DFT results

InAuH2O4 (No. 6) by DFT (PBEsol) → DOS within ~0.2 eV of EF 0.298 states/eV per atom
Pb2MgFeO4 (Pmmm) by DFT (PBE) → DOS within ~0.2 eV of EF 0.237 states/eV per atom, DOS spin polarization near EF -46.10 %, maximum site-projected spin moment 2.941 μ_B
Ru5Ir (No. 155), -2% strain applied along the [11-20] axis by DFT (PBEsol) → DOS within ~0.2 eV of EF 0.811 states/eV per atom, E_strain 9.365 meV per atom, longitudinal stress in uniaxial tension (+) or compression (−) -11.37 GPa
WMoCo3Ru3 (No. 187), 5 GPa by LAK → DOS within ~0.2 eV of EF 0.602 states/eV per atom
Au5Al (R32) by DFT (LDA) → DOS within ~0.2 eV of EF 0.330 states/eV per atom
PbHg2SnO5 (No. 156) by revPBE+D3(BJ) → DOS within ~0.2 eV of EF 0.199 states/eV per atom
CSi7 (No. 215) by DFT (PBE) (remark: doubtful) → DOS within ~0.2 eV of EF 0.047 states/eV per atom
ordered MnSe0.5Te0.5 (No. 187), (11-20) in-plane biaxial strain of -0.5% by DFT (LDA) (remark: doubtful) → DOS within ~0.2 eV of EF 0.165 states/eV per atom
Pb5C3Ge2 (No. 160) by DFT (PBE) → DOS within ~0.2 eV of EF 0.258 states/eV per atom
NbWMo2 (No. 10), (001) in-plane biaxial strain of +1% by revTPSS → DOS within ~0.2 eV of EF 0.462 states/eV per atom, average band velocity magnitude at EF 7.248 10⁵ m/s, E_strain 3.964 meV per atom, mean in-plane stress σ∥ (positive = tensile) 4.131 GPa
B2NAs (No. 160) by DFT (PBE) → DOS within ~0.2 eV of EF 0.049 states/eV per atom
NaAlGa (No. 129) by DFT (PBEsol) (remark: doubtful) → DOS within ~0.2 eV of EF 0.376 states/eV per atom